Relaxed structures from a DFT study of a Ge dangling bond (backed by two Ge and one Si) near the interface of SiO2 on relaxed Si0.25Ge0.75(001)

They can include metastable forms and reference structures, such as a clean host or a free molecule. Learned potentials proposed many of the starting structures, and made any amorphous part.

A reaction's end (Ge70H5O73Si66, net moment 1 μB), relaxed in r2SCAN:
214
Lattice="11.2212 0 0 0 11.2212 0 0.0683 0.5976 30.4881" pbc="T T T"
O 10.589 5.569 0.117
O 11.142 0.312 0.355
O 3.537 11.109 0.437
Ge 6.68 1.117 0.487
Ge 1.68 7.428 0.485
O 5.321 9.268 0.476
Si 4.801 4.833 0.717
Si 6.688 6.393 0.729
Si 0.966 1.488 0.812
Si 10.088 10.369 0.825
Si 9.645 4.51 0.911
Si 5.874 8.364 1.732
Si 2.753 0.378 1.826
Ge 5.703 2.949 1.899
Ge 2.911 5.819 1.875
Ge 8.356 0.179 2.041
Ge 0.11 8.649 1.962
Ge 11.053 3.038 2.111
Ge 8.318 5.769 2.331
Ge 4.2 1.603 3.306
Ge 1.465 4.404 3.332
Ge 4.301 7.258 3.298
Ge 7.05 9.815 3.327
Ge 1.587 10.027 3.324
Ge 9.876 7.281 3.427
Ge 9.719 1.594 3.523
Ge 7.023 4.198 3.585
Si 2.849 3.003 4.745
Ge 5.595 11.307 4.688
Ge 0.045 0.136 4.753
Ge 5.577 5.742 4.797
Ge 0.04 5.783 4.778
Si 2.921 8.624 4.751
Si 8.485 8.614 4.83
Si 8.444 2.942 4.988
Ge 1.453 1.596 6.129
Ge 1.479 7.223 6.127
Ge 7.072 7.167 6.147
Ge 7.003 1.489 6.189
Si 4.183 4.36 6.175
Si 9.869 4.38 6.203
Si 4.239 9.974 6.159
Si 9.861 9.983 6.176
Ge 2.854 0.157 7.548
Ge 5.642 8.593 7.542
Ge 0.042 2.983 7.567
Ge 5.595 2.958 7.555
Ge 2.827 5.771 7.564
Ge 8.467 5.763 7.581
Ge 0.034 8.594 7.562
Ge 8.468 11.347 7.584
Ge 4.211 1.577 9.015
Ge 9.851 1.576 8.992
Ge 7.057 4.331 8.985
Ge 1.445 4.36 9.007
Ge 4.231 7.194 8.976
Ge 9.838 7.195 9.008
Ge 1.46 9.973 9
Ge 7.059 9.952 9.002
Si 2.85 2.994 10.401
Si 8.477 2.968 10.382
Ge 11.22 5.738 10.405
Ge 5.616 5.75 10.377
Si 2.863 8.583 10.391
Si 8.44 8.587 10.395
Ge 0.03 11.373 10.415
Ge 5.644 11.374 10.406
Si 9.813 9.96 11.742
Ge 1.468 1.609 11.798
Ge 7.09 1.597 11.789
Si 9.825 4.326 11.78
Si 4.218 4.366 11.769
Ge 1.457 7.155 11.758
Ge 7.035 7.179 11.769
Si 4.243 9.96 11.758
Ge 8.427 5.722 13.146
Ge 11.186 8.541 13.089
Ge 11.246 3.005 13.218
Ge 5.662 3.052 13.161
Ge 2.83 5.714 13.204
Ge 5.592 8.569 13.189
Ge 2.911 11.384 13.153
Ge 8.49 11.364 13.185
Ge 1.395 9.956 14.42
Ge 4.345 1.605 14.579
Ge 9.847 1.599 14.637
Ge 9.84 7.086 14.553
Ge 4.144 7.184 14.635
Ge 7.09 9.917 14.578
Ge 1.452 4.339 14.728
Ge 7.003 4.459 14.684
Si 8.513 8.524 15.931
Si 2.668 8.593 15.917
Si 2.888 2.869 16.047
Si 8.433 3.019 15.987
Ge 0.088 11.344 15.956
Ge 5.762 11.364 15.997
Ge 11.245 5.815 16.137
Ge 5.568 5.918 16.143
Ge 3.776 10.366 17.031
Si 2.046 0.856 17.128
Si 10.315 9.507 17.111
Si 7.222 1.548 17.337
Si 0.842 7.832 17.259
Si 4.27 4.297 17.385
Si 7.063 7.387 17.427
Ge 9.906 4.207 17.492
H 10.926 3.163 17.973
O 8.429 0.898 18.28
O 7.743 6.275 18.393
Si 5.558 2.668 18.54
O 3.305 5.079 18.508
O 6.494 8.55 18.456
H 3.978 10.011 18.5
O 9.896 9.932 18.652
O 1.87 0.799 18.789
O 1.036 7.708 18.909
O 4.374 1.61 18.978
Si 8.889 5.507 19.232
Si 9.015 11.08 19.376
Si 2.938 1.586 19.723
O 0.898 5.223 19.661
Si 2.387 4.624 19.767
O 9.952 6.619 19.773
O 2.28 3.041 19.852
O 6.242 3.178 19.918
Si 0.333 6.711 19.975
Si 6.659 9.158 19.952
O 7.711 10.379 20.042
O 9.976 0.616 20.462
O 8.163 4.84 20.529
O 5.216 9.689 20.498
Si 6.714 4.275 20.988
O 5.584 5.433 21.026
O 7.154 8 20.993
O 3.202 0.995 21.187
O 2.987 5.117 21.173
O 3.964 7.509 21.27
O 0.674 7.165 21.483
Si 4.228 5.976 21.705
Si 4.426 8.986 21.737
Si 10.568 11.465 21.935
O 3.139 9.828 22.209
O 10.053 9.953 22.161
O 0.958 11.444 22.171
O 6.835 3.513 22.392
Si 2.565 11.342 22.376
Si 6.945 7.975 22.603
O 5.546 8.765 22.918
O 9.931 1.246 23.023
O 6.906 6.458 23.147
Si 0.517 6.911 23.068
O 4.24 5.825 23.316
O 11.03 5.493 23.38
O 8.159 8.656 23.374
Si 9.671 9.146 23.495
O 10.773 8.011 23.729
O 3.092 0.651 23.812
O 1.947 6.992 23.8
Si 6.572 3.051 23.911
O 5.19 2.236 24.065
O 7.723 1.996 24.316
Si 9.335 1.958 24.344
O 9.85 3.465 24.357
Si 3.221 6.294 24.488
Si 10.146 5.003 24.643
Si 7.186 5.92 24.655
O 6.588 4.415 24.809
O 8.786 5.856 24.837
O 9.66 10.086 24.772
Si 4.083 1.379 24.871
O 2.807 4.998 25.344
O 3.938 7.374 25.448
O 9.802 1.229 25.712
O 3.194 2.429 25.71
O 6.536 6.991 25.698
O 4.76 11.568 25.937
O 10.985 5.153 26.009
Si 10.214 10.916 26.002
O 0.608 10.79 26.11
Si 3.227 3.871 26.412
Si 5.203 7.591 26.434
O 5.226 9.155 26.861
H 6.837 1.981 26.962
O 4.669 4.193 27.07
Si 4.503 10.575 27.207
O 9.575 10.289 27.352
O 2.895 10.421 27.351
Si 1.42 11.03 27.496
O 2.198 3.851 27.632
Si 10.739 5.084 27.596
O 1.339 1.383 27.814
O 5.038 6.714 27.788
O 9.231 5.592 27.946
O 10.949 3.564 28.154
Si 5.242 5.166 28.219
O 0.59 6.097 28.28
Si 1.183 2.871 28.395
O 6.808 4.744 28.373
Si 10.295 9.751 28.695
O 0.633 10.233 28.669
O 5.01 11.145 28.656
O 10.346 8.151 28.868
H 7.28 2.8 28.973
Si 8.083 5.463 29.073
O 7.604 2.017 29.432
Si 0.189 7.086 29.505
O 4.513 4.976 29.649
O 7.53 6.863 29.723
O 9.493 10.371 29.946
O 1.567 2.845 29.957
O 8.664 4.516 30.269
Si 5.058 11.306 30.29
H 2.754 9.045 30.442

A reaction's end (Ge70H5O73Si66, net moment 1 μB), relaxed in r2SCAN:
214
Lattice="11.2212 0 0 0 11.2212 0 0.0683 0.5976 30.4881" pbc="T T T"
O 10.602 5.556 0.093
O 0.078 0.176 0.373
O 3.569 11.14 0.433
Ge 6.718 1.131 0.483
Ge 1.695 7.414 0.484
O 5.336 9.289 0.473
Si 4.822 4.833 0.701
Si 6.68 6.418 0.706
Si 1.006 1.45 0.815
H 9.932 2.238 0.769
Si 10.14 10.336 0.84
Si 9.586 4.574 0.887
Si 5.877 8.37 1.727
Si 2.804 0.389 1.845
Ge 5.729 2.952 1.889
Ge 2.932 5.804 1.865
Ge 8.395 0.171 2.036
Ge 10.887 2.938 2.001
Ge 0.128 8.613 1.978
Ge 8.298 5.821 2.339
Ge 4.247 1.605 3.32
Ge 1.486 4.372 3.297
Ge 4.313 7.253 3.293
Ge 7.074 9.803 3.313
Ge 1.607 10.021 3.316
Ge 9.896 7.27 3.45
Ge 9.7 1.552 3.571
Ge 7.043 4.2 3.576
Si 2.873 3 4.739
Si 2.933 8.616 4.747
Ge 5.628 11.296 4.69
Ge 0.074 0.129 4.765
Ge 0.058 5.745 4.763
Ge 5.59 5.738 4.794
Si 8.501 8.611 4.835
Si 8.447 2.944 5.002
Ge 1.481 1.595 6.131
Ge 1.489 7.206 6.114
Ge 7.085 7.161 6.146
Ge 7.013 1.486 6.202
Si 4.198 4.355 6.175
Si 9.885 4.371 6.209
Si 4.256 9.966 6.154
Si 9.878 9.979 6.182
Ge 2.874 0.15 7.548
Ge 5.655 8.586 7.541
Ge 0.058 2.973 7.568
Ge 5.605 2.955 7.564
Ge 2.839 5.764 7.56
Ge 8.482 5.758 7.582
Ge 0.046 8.581 7.559
Ge 8.485 11.345 7.588
Ge 4.222 1.572 9.02
Ge 9.866 1.571 8.998
Ge 7.071 4.327 8.989
Ge 1.456 4.356 9.007
Ge 4.241 7.189 8.974
Ge 9.849 7.191 9.01
Ge 7.071 9.948 9.001
Ge 1.473 9.965 8.996
Si 2.858 2.989 10.403
Si 8.49 2.964 10.385
Ge 5.627 5.746 10.377
Ge 11.23 5.733 10.406
Si 2.873 8.578 10.39
Si 8.45 8.583 10.396
Ge 0.043 11.365 10.416
Ge 5.655 11.37 10.408
Si 9.821 9.956 11.743
Ge 1.476 1.605 11.8
Ge 7.1 1.594 11.79
Si 9.834 4.324 11.783
Si 4.226 4.362 11.769
Ge 1.465 7.151 11.757
Ge 7.042 7.177 11.77
Si 4.251 9.956 11.758
Ge 8.434 5.72 13.146
Ge 11.193 8.537 13.089
Ge 0.032 3.002 13.221
Ge 5.669 3.048 13.16
Ge 2.836 5.709 13.204
Ge 5.599 8.566 13.19
Ge 2.918 11.38 13.152
Ge 8.498 11.36 13.186
Ge 1.399 9.955 14.419
Ge 4.35 1.603 14.578
Ge 9.85 1.597 14.639
Ge 9.843 7.085 14.556
Ge 4.146 7.183 14.633
Ge 7.095 9.916 14.58
Ge 1.457 4.338 14.73
Ge 7.007 4.458 14.682
Si 8.515 8.523 15.935
Si 2.671 8.591 15.917
Si 2.893 2.866 16.047
Si 8.434 3.017 15.987
Ge 0.091 11.343 15.956
Ge 5.765 11.363 15.998
Ge 11.249 5.814 16.139
Ge 5.569 5.916 16.139
Ge 3.779 10.365 17.03
Si 2.05 0.854 17.127
Si 10.316 9.51 17.114
Si 7.218 1.551 17.34
Si 0.843 7.835 17.257
Si 4.269 4.298 17.384
Si 7.059 7.386 17.427
Ge 9.906 4.205 17.491
H 10.924 3.161 17.975
O 8.425 0.902 18.283
O 7.729 6.266 18.39
Si 5.555 2.671 18.548
O 3.297 5.088 18.496
O 6.49 8.547 18.46
H 3.98 10.009 18.499
O 9.898 9.939 18.654
O 1.871 0.797 18.789
O 1.036 7.714 18.907
O 4.374 1.613 18.991
Si 8.883 5.507 19.227
Si 9.01 11.084 19.378
Si 2.931 1.593 19.723
O 0.889 5.229 19.654
O 2.271 3.048 19.835
Si 2.379 4.631 19.754
O 9.943 6.628 19.754
O 6.243 3.182 19.925
Si 0.323 6.716 19.966
Si 6.651 9.161 19.954
O 7.706 10.379 20.041
O 9.966 0.623 20.466
O 8.163 4.847 20.531
O 5.207 9.695 20.493
Si 6.715 4.28 20.993
O 5.581 5.433 21.037
O 7.141 8.008 21.004
O 3.179 1.014 21.196
O 2.983 5.121 21.159
O 3.958 7.514 21.268
O 0.649 7.168 21.477
Si 4.219 5.979 21.703
Si 4.41 8.996 21.731
Si 10.549 11.476 21.944
O 3.118 9.836 22.193
O 10.037 9.962 22.166
O 0.938 11.46 22.191
O 6.85 3.519 22.398
Si 2.548 11.35 22.379
Si 6.924 7.993 22.613
O 5.525 8.786 22.918
O 9.894 1.253 23.029
Si 0.486 6.911 23.06
O 6.883 6.479 23.165
O 4.214 5.825 23.313
O 10.995 5.496 23.375
O 8.132 8.683 23.385
Si 9.651 9.155 23.499
O 10.742 8.01 23.724
O 3.088 0.643 23.817
O 1.916 6.996 23.785
Si 6.557 3.067 23.915
O 5.168 2.261 24.048
O 7.694 2.007 24.354
Si 9.307 1.966 24.354
O 9.818 3.475 24.359
Si 3.197 6.316 24.478
Si 10.118 5.012 24.646
Si 7.159 5.936 24.672
O 6.562 4.43 24.811
O 9.658 10.09 24.78
Si 4.068 1.403 24.864
O 8.761 5.868 24.853
O 2.786 5.036 25.359
O 3.913 7.428 25.401
O 9.79 1.236 25.717
O 3.162 2.451 25.686
O 6.5 7.002 25.715
O 4.772 11.621 25.945
O 10.972 5.155 26.003
Si 10.217 10.926 26.002
O 0.612 10.804 26.102
Si 3.202 3.888 26.407
Si 5.156 7.618 26.419
O 5.21 9.185 26.848
O 4.646 4.192 27.06
Si 4.511 10.612 27.202
O 9.58 10.308 27.358
O 2.907 10.479 27.364
Si 1.416 11.05 27.493
O 2.18 3.854 27.633
Si 10.733 5.11 27.593
O 1.292 1.398 27.817
O 4.916 6.74 27.759
O 9.241 5.642 27.945
O 10.933 3.594 28.17
O 6.794 4.88 28.249
Si 5.215 5.2 28.184
O 0.601 6.121 28.257
Si 1.159 2.887 28.402
O 0.648 10.217 28.649
O 5.061 11.182 28.644
H 7.196 1.666 28.707
Si 10.306 9.757 28.696
O 10.345 8.16 28.879
Si 8.047 5.517 29.027
O 7.573 2.19 29.422
Si 0.199 7.093 29.495
O 4.536 4.979 29.635
O 7.513 6.926 29.699
O 9.517 10.393 29.947
O 1.555 2.843 29.962
O 8.588 4.601 30.259
Si 5.086 11.327 30.289
H 2.755 9.049 30.449

A reaction's end (Ge70H5O73Si66, net moment 1 μB), relaxed in r2SCAN:
214
Lattice="11.2212 0 0 0 11.2212 0 0.0683 0.5976 30.4881" pbc="T T T"
O 10.525 5.588 0.105
O 11.14 0.32 0.335
O 5.41 9.324 0.44
O 3.601 11.147 0.422
Ge 6.718 1.263 0.459
Ge 1.658 7.422 0.48
Si 4.786 4.831 0.722
Si 6.678 6.385 0.723
Si 0.979 1.485 0.801
Si 10.085 10.38 0.828
Si 9.621 4.487 0.895
Si 5.897 8.391 1.702
Si 2.78 0.383 1.801
Ge 5.67 2.957 1.944
Ge 2.904 5.83 1.875
Ge 8.34 0.224 2.006
Ge 0.1 8.653 1.964
Ge 11.063 3.042 2.099
Ge 8.301 5.748 2.328
Ge 4.173 1.608 3.329
Ge 1.46 4.415 3.332
Ge 4.307 7.283 3.276
Ge 7.056 9.84 3.308
Ge 1.593 10.036 3.307
Ge 9.86 7.273 3.416
Ge 9.718 1.603 3.509
Ge 7.003 4.204 3.605
Ge 0.045 0.145 4.74
Ge 5.593 0.094 4.682
Si 2.922 8.634 4.741
Si 2.826 3.012 4.758
Ge 0.031 5.79 4.776
Ge 5.566 5.765 4.796
Si 8.48 8.622 4.816
Si 8.443 2.946 4.984
Ge 1.437 1.603 6.136
Ge 1.478 7.231 6.118
Ge 7.065 7.183 6.144
Ge 7.002 1.494 6.186
Si 4.176 4.372 6.172
Si 9.862 4.387 6.203
Si 4.237 9.983 6.154
Si 9.862 9.986 6.163
Ge 2.85 0.165 7.543
Ge 5.593 2.967 7.549
Ge 5.636 8.604 7.542
Ge 0.029 2.99 7.572
Ge 2.821 5.779 7.562
Ge 8.461 5.773 7.576
Ge 0.033 8.602 7.555
Ge 8.468 11.349 7.577
Ge 4.209 1.585 9.009
Ge 9.842 1.579 8.993
Ge 7.053 4.339 8.982
Ge 1.44 4.366 9.005
Ge 4.226 7.202 8.974
Ge 9.836 7.203 9.002
Ge 1.458 9.979 8.997
Ge 7.058 9.959 9
Si 2.848 3.001 10.398
Si 8.471 2.974 10.382
Ge 11.217 5.745 10.403
Ge 5.613 5.757 10.374
Si 2.86 8.59 10.389
Si 8.439 8.593 10.392
Ge 0.027 11.379 10.412
Ge 5.641 11.383 10.403
Si 9.811 9.965 11.74
Ge 1.467 1.615 11.795
Ge 7.086 1.604 11.79
Si 9.822 4.331 11.778
Si 4.216 4.372 11.767
Ge 1.454 7.161 11.756
Ge 7.033 7.184 11.766
Si 4.242 9.966 11.756
Ge 8.424 5.726 13.143
Ge 11.184 8.547 13.087
Ge 11.245 3.011 13.216
Ge 5.659 3.058 13.161
Ge 2.829 5.719 13.203
Ge 5.591 8.575 13.187
Ge 2.909 11.39 13.151
Ge 8.488 11.369 13.183
Ge 1.395 9.961 14.418
Ge 4.343 1.61 14.579
Ge 9.846 1.603 14.634
Ge 9.838 7.09 14.551
Ge 4.144 7.189 14.634
Ge 7.089 9.922 14.578
Ge 1.453 4.344 14.727
Ge 7.002 4.463 14.684
Si 8.512 8.527 15.93
Si 2.668 8.597 15.915
Si 2.889 2.875 16.05
Si 8.433 3.022 15.986
Ge 0.087 11.348 15.954
Ge 5.762 11.369 15.998
Ge 11.246 5.819 16.133
Ge 5.568 5.923 16.144
Ge 3.775 10.371 17.03
Si 2.045 0.861 17.126
Si 10.316 9.509 17.106
Si 7.223 1.552 17.339
Si 0.842 7.835 17.255
Si 4.275 4.3 17.39
Si 7.066 7.389 17.43
Ge 9.909 4.209 17.487
H 10.93 3.166 17.968
O 8.431 0.898 18.279
O 7.745 6.276 18.395
Si 5.561 2.669 18.549
O 3.311 5.082 18.515
O 6.499 8.551 18.463
H 3.977 10.014 18.5
O 9.896 9.929 18.649
O 1.867 0.805 18.788
O 1.036 7.71 18.906
O 4.374 1.611 18.977
Si 8.892 5.505 19.23
Si 9.018 11.079 19.372
Si 2.938 1.588 19.721
O 0.904 5.226 19.667
Si 2.393 4.627 19.772
O 9.955 6.616 19.774
O 2.284 3.044 19.857
O 6.24 3.165 19.936
Si 0.335 6.713 19.974
Si 6.665 9.16 19.958
O 7.717 10.38 20.046
O 9.986 0.612 20.455
O 8.17 4.83 20.525
O 5.222 9.693 20.502
Si 6.727 4.263 20.998
O 5.597 5.42 21.046
O 7.158 8.005 21.004
O 3.2 0.993 21.184
O 2.996 5.117 21.179
O 3.98 7.506 21.264
O 0.675 7.172 21.481
Si 4.239 5.974 21.71
Si 4.428 8.986 21.736
Si 10.571 11.465 21.931
O 3.135 9.823 22.203
O 10.054 9.955 22.165
O 0.959 11.447 22.183
O 6.874 3.504 22.405
Si 2.568 11.339 22.375
Si 6.944 7.983 22.614
O 5.543 8.77 22.923
O 9.916 1.246 23.011
Si 0.524 6.92 23.067
O 6.911 6.467 23.162
O 4.245 5.836 23.322
O 11.047 5.499 23.39
O 8.153 8.674 23.386
Si 9.671 9.147 23.497
O 10.769 8.011 23.728
O 3.107 0.645 23.808
O 1.955 7.018 23.794
Si 6.589 3.051 23.924
O 5.202 2.243 24.059
Si 9.345 1.963 24.337
O 9.849 3.473 24.328
O 7.733 1.994 24.36
Si 3.223 6.311 24.488
Si 10.149 5.005 24.64
Si 7.191 5.924 24.669
O 6.596 4.418 24.816
O 8.794 5.863 24.841
O 9.674 10.078 24.786
Si 4.094 1.385 24.865
O 2.789 5.011 25.329
O 3.942 7.386 25.452
O 9.873 1.238 25.69
O 3.192 2.434 25.69
O 6.538 6.989 25.715
O 4.781 11.584 25.933
O 10.982 5.122 26.014
Si 10.266 10.921 25.984
O 0.652 10.751 26.104
Si 3.206 3.879 26.392
Si 5.203 7.595 26.446
O 5.249 9.165 26.863
O 4.631 4.205 27.07
Si 4.544 10.594 27.21
O 2.937 10.438 27.375
O 9.609 10.364 27.366
Si 1.452 11.015 27.497
O 2.15 3.847 27.592
Si 10.719 5.056 27.598
O 1.32 1.367 27.8
O 5.01 6.721 27.796
O 9.213 5.555 27.938
H 8.515 0.925 28.162
O 10.915 3.521 28.157
Si 5.221 5.166 28.222
O 6.779 4.755 28.343
O 0.571 6.054 28.298
Si 1.175 2.856 28.382
O 8.266 1.808 28.456
H 9.095 2.302 28.477
O 5.077 11.185 28.639
Si 10.328 9.749 28.691
O 0.667 10.214 28.668
O 10.354 8.147 28.813
Si 8.057 5.413 29.063
Si 0.166 7.073 29.499
O 4.496 4.974 29.655
O 7.543 6.821 29.734
O 1.571 2.841 29.938
O 9.515 10.366 29.935
O 8.667 4.45 30.24
Si 5.139 11.376 30.276
H 2.732 9.033 30.424

A reaction's end (Ge70H5O73Si66, net moment 1 μB), relaxed in r2SCAN:
214
Lattice="11.2212 0 0 0 11.2212 0 0.0683 0.5976 30.4881" pbc="T T T"
O 10.636 5.524 0.107
O 11.186 0.321 0.352
O 3.532 10.986 0.446
Ge 1.717 7.422 0.502
O 5.434 9.272 0.495
Si 4.839 4.889 0.736
Si 1.027 1.483 0.811
Si 6.761 6.402 0.769
Si 10.116 10.405 0.848
Si 9.677 4.473 0.894
Si 2.789 0.334 1.823
Si 5.955 8.376 1.762
Ge 5.728 2.926 1.866
Ge 2.956 5.843 1.925
Ge 0.141 8.649 1.978
Ge 8.455 0.23 2.149
Ge 11.11 3.028 2.116
Ge 8.388 5.742 2.343
Ge 4.243 1.582 3.288
Ge 1.51 4.404 3.345
Ge 4.365 7.276 3.326
Ge 7.109 9.84 3.347
Ge 1.626 10.014 3.344
Ge 9.923 7.269 3.444
Ge 9.834 1.595 3.595
Ge 7.082 4.162 3.568
Si 2.903 2.991 4.741
Ge 5.639 11.31 4.704
Ge 0.136 0.12 4.815
Ge 5.638 5.722 4.792
Ge 0.09 5.779 4.8
Si 2.973 8.622 4.777
Si 8.542 8.61 4.847
Si 8.502 2.934 5.008
Ge 1.531 7.216 6.144
Ge 7.054 1.483 6.203
Ge 1.531 1.597 6.164
Si 4.237 4.348 6.174
Si 9.913 4.383 6.223
Ge 7.123 7.155 6.154
Si 4.287 9.977 6.179
Si 9.915 9.972 6.199
Ge 5.689 8.581 7.548
Ge 2.918 0.154 7.582
Ge 0.09 2.978 7.579
Ge 5.645 2.953 7.566
Ge 2.881 5.757 7.571
Ge 8.517 5.762 7.602
Ge 0.086 8.584 7.585
Ge 8.515 11.338 7.599
Ge 4.27 1.577 9.039
Ge 9.898 1.569 9.003
Ge 7.102 4.327 8.998
Ge 1.493 4.354 9.018
Ge 4.277 7.186 8.985
Ge 9.886 7.191 9.027
Ge 7.106 9.941 9.012
Ge 1.509 9.969 9.018
Si 2.896 2.989 10.415
Si 8.522 2.961 10.393
Ge 0.046 5.73 10.419
Ge 5.661 5.744 10.389
Si 2.909 8.574 10.402
Si 8.485 8.581 10.411
Ge 0.075 11.368 10.429
Ge 5.695 11.365 10.422
Ge 1.511 1.604 11.81
Ge 7.138 1.591 11.803
Si 9.867 4.32 11.79
Si 4.26 4.362 11.781
Ge 1.499 7.149 11.769
Ge 7.077 7.172 11.78
Si 4.287 9.953 11.767
Si 9.855 9.955 11.755
Ge 11.227 8.535 13.099
Ge 0.064 2.999 13.228
Ge 5.703 3.044 13.169
Ge 2.868 5.707 13.214
Ge 8.467 5.715 13.155
Ge 5.633 8.562 13.197
Ge 2.952 11.376 13.16
Ge 8.533 11.358 13.198
Ge 1.433 9.953 14.428
Ge 4.383 1.598 14.586
Ge 9.886 1.595 14.649
Ge 9.878 7.08 14.562
Ge 4.178 7.181 14.638
Ge 7.129 9.911 14.585
Ge 1.487 4.334 14.738
Ge 7.039 4.453 14.691
Si 8.549 8.518 15.938
Si 2.705 8.589 15.924
Si 8.466 3.013 15.995
Ge 0.125 11.339 15.965
Ge 5.799 11.355 16.003
Si 2.922 2.86 16.05
Ge 0.06 5.809 16.147
Ge 5.596 5.912 16.142
Ge 3.813 10.362 17.038
Si 2.083 0.849 17.138
Si 10.347 9.506 17.12
Si 7.249 1.543 17.343
Si 0.876 7.832 17.262
Si 4.292 4.294 17.384
Si 7.084 7.384 17.423
Ge 9.934 4.203 17.499
H 10.951 3.159 17.986
O 8.454 0.899 18.294
O 7.751 6.263 18.386
O 6.515 8.551 18.448
Si 5.585 2.67 18.539
O 3.312 5.076 18.494
H 4.015 10.009 18.507
O 9.929 9.937 18.659
O 1.907 0.789 18.799
O 1.073 7.712 18.912
O 4.404 1.621 19.005
Si 8.908 5.514 19.226
Si 9.04 11.078 19.386
Si 2.96 1.591 19.736
O 0.903 5.226 19.651
O 9.968 6.641 19.738
O 2.287 3.041 19.841
Si 2.392 4.624 19.753
O 6.303 3.188 19.895
Si 6.68 9.153 19.947
Si 0.346 6.717 19.965
O 7.736 10.369 20.043
O 9.994 0.608 20.481
O 8.193 4.864 20.537
O 5.24 9.686 20.497
Si 6.743 4.285 20.977
O 5.592 5.423 21.004
O 7.172 7.986 20.978
O 3.215 1.013 21.207
O 2.994 5.121 21.156
O 3.976 7.508 21.257
O 0.659 7.166 21.478
Si 4.239 5.972 21.688
Si 4.446 8.981 21.734
Si 10.587 11.456 21.955
O 3.171 9.836 22.213
O 10.072 9.947 22.185
O 0.978 11.437 22.183
O 6.862 3.509 22.373
Si 2.585 11.345 22.39
Si 6.963 7.95 22.588
O 5.565 8.739 22.91
O 9.95 1.233 23.048
O 6.937 6.426 23.114
Si 0.52 6.905 23.063
O 4.252 5.809 23.296
O 11.048 5.482 23.384
O 8.171 8.633 23.362
Si 9.677 9.131 23.51
O 10.781 8 23.744
O 3.1 0.652 23.834
O 1.965 7.003 23.758
Si 6.584 3.048 23.887
O 5.201 2.235 24.028
O 7.729 1.995 24.315
Si 9.339 1.949 24.358
O 9.876 3.449 24.38
Si 3.219 6.282 24.458
Si 7.204 5.904 24.633
Si 10.167 4.992 24.651
O 6.6 4.403 24.793
O 8.802 5.837 24.832
O 9.634 10.058 24.797
Si 4.101 1.403 24.869
O 2.753 4.99 25.292
O 3.94 7.342 25.426
O 6.549 6.99 25.646
O 9.765 1.21 25.736
O 3.241 2.465 25.714
O 11.006 5.152 26.015
Si 10.193 10.9 26.016
O 4.798 11.623 25.953
O 0.588 10.798 26.098
Si 3.235 3.92 26.395
Si 5.219 7.589 26.385
O 5.242 9.172 26.723
O 4.662 4.342 27.015
Si 4.5 10.548 27.147
O 2.889 10.415 27.261
O 9.581 10.278 27.382
Si 1.427 11.039 27.466
O 2.223 3.871 27.627
Si 10.777 5.095 27.605
O 1.366 1.392 27.793
O 5.078 6.793 27.777
O 9.278 5.611 27.965
O 10.988 3.576 28.173
Si 5.251 5.234 28.23
H 5.697 2.383 28.272
O 6.827 4.862 28.329
O 0.629 6.122 28.27
Si 1.227 2.878 28.392
O 4.993 10.993 28.634
Si 10.326 9.759 28.721
O 0.661 10.245 28.657
O 10.379 8.164 28.924
O 5.338 2.694 29.11
Si 8.109 5.482 29.072
Si 0.226 7.079 29.52
O 4.492 5.208 29.66
O 7.61 6.882 29.773
H 7.79 1.961 29.887
O 1.617 2.837 29.953
O 9.528 10.406 29.965
O 8.68 4.493 30.253
Si 5.05 11.242 30.254
H 2.783 9.035 30.441
Ge 6.375 1.982 30.464
